Calculated properties

DFT-r2SCAN run on BaAu₁₀Sn (space group Pmmm) finished: L* (CIELAB colour) = 80, CIELAB a* = 3, CIE b* = 7, chroma C* = 7
DFT-r2SCAN run on Ba₂LaTaO₆ (space group Fm3̄m) finished: mean Bader basin volume V_Bader of Ba = 24.6 Å³, mean Bader basin volume V_Bader of La = 17.3 Å³, mean Bader basin volume V_Bader of Ta = 8.8 Å³, mean Bader basin volume V_Bader of O = 14.8 Å³
DFT-r2SCAN run on LiAuAl (space group P63/mmc) finished: real part of the relative permittivity at 633 nm = -21, Im(ε) at 633 nm = 14
DFT-r2SCAN run on Hf₇B₆CN₂ (space group Cmmm) finished: mean Bader basin volume V_Bader of Hf = 12.0 Å³, mean Bader basin volume V_Bader of B = 10.0 Å³, mean Bader basin volume V_Bader of C = 13.5 Å³, mean Bader basin volume V_Bader of N = 12.4 Å³